Simulation summary

amorphous indium gallium zinc oxide with an atomic ratio of In:Ga:Zn = 1:2:1, O atom (bonded to 2 Ga and 1 Zn at 1.82 to 1.91 Å), defect-free, quenched sample 8 / LAK on r²SCAN geometries (remark: such values missed their lab check; a learned potential made the glass) / ¹⁷O quadrupole coupling C_Q (eQV_zz/h) 5.59 MHz
amorphous indium gallium zinc oxide with an atomic ratio of In:Ga:Zn = 3:2:1, O atom (bonded to 2 In and 1 Ga; 2.73 Å from the defect) at an O vacancy (charge +2; the missing O was bonded to 4 In; nearest metals In at 2.3 Å, In at 2.4 Å, In at 2.6 Å, In at 2.7 Å and Ga at 3.3 Å) / HSE06 on r²SCAN geometries (remark: such values missed their lab check; a learned potential made the glass; the structure isn't a minimum in HSE06) / ¹⁷O quadrupole coupling C_Q (eQV_zz/h) 5.34 MHz